DFT results

Pd₂SbTe₃ in P3̄, #147, neutral tellurium self-interstitial (Teᵢ), supercell of 36 atoms
functional: DFT-PBEsol
mean density of states in a window of roughly ±0.4 eV centred on E_F: 0.513 states/eV per atom

Cu2GeSTe2 in Cm, neutral Ge vacancy, 30-atom cell, from the pure elements
functional: hybrid DFT (HSE06)
remark: doubtful: it includes the strain energy of another functional's geometry
formation energy: 1.6 eV

Mo2AsS2 in P21/m, (010) surface, 9.5 Å film
functional: SevenNet-l3i5 (machine-learned potential)
surface formation energy: 1.0 J/m2

Ba₃Ag₂ in R3̄, #148, lanthanum substituting for barium (La_Ba) (14-fold site), 1-in-18 replacement
functional: TM
remark: doubtful: it includes the strain energy of another functional's geometry
ΔE_sub: 0.2 eV

Sc6AsS5 in C2/m, (010) surface, 16.5 Å film
functional: DFT (r2SCAN)
workfunction: 2.9 eV

CaGa₄ in I4/mmm, #139, strontium substituting for calcium (Sr_Ca), 1-in-9 replacement
functional: BEEF-vdW
remark: doubtful: it includes the strain energy of another functional's geometry
ΔE_sub: -0.3 eV

K₆AsBi (112̄0) in P6̄m2, #187, t_film = 8.9 Å
functional: hybrid DFT (HSE06)
ionization potential (IP): 2.7 eV

Mg₃Bi₂ (0001) in R3̄c, #167, t_film = 8.6 Å
functional: MS-PBEl
calculated direct gap E_g,dir: 1.040 eV

Pd8PtTe6 in Cm, close pair
functional: hybrid DFT (HSE06)
remark: doubtful: it includes the strain energy of another functional's geometry
pair binding energy (negative = bound): 0.118 eV

Ta₅VN₁₀ in Amm2, #38
functional: rMS-RPBEl
remark: doubtful: it includes the strain energy of another functional's geometry
alloy formation enthalpy from the Cmcm parent compounds Ta₃N₅ and V₃N₅: 34.63 meV per atom

SnGe₁₁ in R3, #146, antimony substituting for tin (Sb_Sn), 1-in-4 replacement
functional: hybrid DFT (HSE06)
mean density of states in a window of roughly ±0.4 eV centred on E_F: 0.152 states/eV per atom

RbKAuAs (110) in Ama2, #40, t_film = 9.7 Å
functional: hybrid DFT (HSE06)
calculated E_g: 0.8 eV

TlHCl₂ in P2₁/m, #11, two-dimensional crystal, 1-layer-thick film
functional: DFT (LDA)
calculated direct gap E_g,dir: 3.256 eV

Ga₂BAs₂Sb in Cm, #8
functional: GAM
calculated largest E_g near the Fermi energy: 0.506 eV
calculated energy of the lowest unoccupied state relative to the highest occupied state: 0.506 eV

Ga3Al3As2Sb4 in Pmm2, neutral Al vacancy (next to 2 As and 2 Sb), 24-atom cell
functional: hybrid DFT (HSE06)
calculated largest E_g near the Fermi energy: 0.299 eV
calculated energy of the lowest unoccupied state relative to the highest occupied state: 0.000 eV

Al₂BPAs₂ (112̄0) in P3m1, #156, t_film = 3.7 Å
functional: hybrid DFT (HSE06)
electron affinity χ: 4.2 eV

Ni₂Ru₂Co₄Si₃Ge in Pm, #6
functional: DFT-PBEsol
calculated E_g: 0.0 eV

Au6In in P4/mmm, Ga substituting for In, 1 in 4
functional: PET-MAD-S 1.6 (machine-learned potential)
ΔE_sub: 0.2 eV

Fe2Rh8PtAuGa4 in I4/mmm
functional: HSE12s
remark: doubtful: it relaxed to a cell whose proportions differ from the given one's by over 8%
net magnetic moment μ: 0.8 Bohr magnetons per atom

Ti₃AuH₃ in Pm3̄n, #223, neutral gold vacancy (V_Au), supercell of 28 atoms
functional: DFT (r2SCAN)
mean density of states in a window of roughly ±0.4 eV centred on E_F: 0.649 states/eV per atom

UIrSi3 in I4mm, Pd substituting for Ir, 1 in 5
functional: DFT-PBEsol
ΔE_sub: 0.9 eV

wurtzite-derived Mg₂SbN₃ in Cmc2₁, #36
functional: hybrid DFT (HSE06)
V/N: 13 Å^3/atom

Ti₂SiAsTe₂ in P4̄m2, #115
functional: r2SCAN+D3(BJ)
V/N: 21 Å^3/atom

Y₃Ag₃Si₂Ge (101̄0) in P6̄2m, #189, t_film = 18.1 Å
functional: DFT (r2SCAN)
calculated E_g: 0.0 eV

KNa₂Au₃P₂ in R3̄m, #166, neutral phosphorus vacancy (V_P), 32-atom cell, μ_i = μ_i(pure element)
functional: DFT (r2SCAN)
remark: doubtful
formation energy: 1.9 eV

Mo₄TeSe₂S₅, two-dimensional crystal
functional: WC
remark: doubtful
ionization potential (IP): 5.4 eV

CsNaHgTe2 in I-4m2
functional: WC
electron effective mass: 0.10 mₑ

La2RuIrP2O2 in P-4m2, neutral Ir vacancy, 32-atom cell, from the pure elements
functional: DFT (r2SCAN)
formation energy: 2.1 eV

La8Al2Ge in C2/m, (001) surface, 13.4 Å film
functional: hybrid DFT (HSE06)
workfunction: 2.7 eV

V₅GaGe₂ in C2/c, #15, neutral vanadium vacancy (Vac_V) (6-fold site), supercell of 32 atoms
functional: rev-vdW-DF2
mean density of states in a window of roughly ±0.4 eV centred on E_F: 0.873 states/eV per atom

HfZrTiNi₄AsP₃ in Pm, #6
functional: DFT (LDA)
remark: doubtful: the average over energy may be far from the value at the Fermi level itself, and can even change the other way
mean density of states in a window of roughly ±0.4 eV centred on E_F: 0.387 states/eV per atom

MgHgZn₄Te₆ in Cm, #8
functional: r2SCAN+D3(BJ)
calculated largest E_g near the Fermi energy: 1.290 eV
calculated energy of the lowest unoccupied state relative to the highest occupied state: 1.290 eV